[DFT-PBEsol] a CuInP2S6-type monolayer of CuLaP2S6, in a form with no polar shift, on its own relaxed lattice (remark: not checked against measurements): total energy minus that of the polar form = 249.03 meV per 10-atom cell
[r2SCAN+rVV10] monolayer CuGaP2Se6 with a CuInP2S6-type structure, antipolar configuration, cell rows with alternating polarization, in-plane lattice fixed to the polar form (remark: not checked against measurements): total energy minus that of the polar form = -44.5 meV per 10-atom cell
[DFT-r2SCAN] monolayer CuInP2Se6 with a CuInP2S6-type structure, εxx = εyy = -2%, non-polar configuration with a and b of the polar phase (remark: not checked against measurements): total energy minus that of the polar form = 99.28 meV per 10-atom cell
[r2SCAN+rVV10] monolayer AgBiP2S6 with a CuInP2S6-type structure, undisplaced configuration, lattice relaxed independently (remark: not checked against measurements; it has no polar well): total energy minus that of the polar form = -0.31 meV per 10-atom cell
[DFT-r2SCAN] a CuInP2S6-type monolayer of AgAlP2S6, in a form with no polar shift, on its own relaxed lattice (remark: not checked against measurements; it has no polar well): total energy minus that of the polar form = -0.04 meV per 10-atom cell
[DFT-PBEsol] monolayer CuAlP2S6 with a CuInP2S6-type structure, nonpolar reference, at the polar phase's lattice (remark: not checked against measurements): total energy minus that of the polar form = 139.04 meV per 10-atom cell